Simulation summary

| Formula | Symmetry | Case | Method | Result |
|---|---|---|---|---|
| ReAl12 | Im-3 | (001) surface, 3.7 Å film | r²SCAN | electron work function 4.20 eV |
| TiNi2Te3 | P21/m | Hf substituting for Ti, 1 in 4 | HSE06 | average DOS within approximately ±0.4 eV of the Fermi level 0.519 states/eV per atom |